DFT results

With HSE06@PBE, we obtain for neutral N_Ge in Ge3N8Si3 (P-6) (28-atom cell) a computed widest gap near the Fermi level of 1.476 eV, a computed gap between filled and empty levels of 1.476 eV, a net spin moment of the cell of 1 μB and a largest spin moment on one atom of 0.211 μB.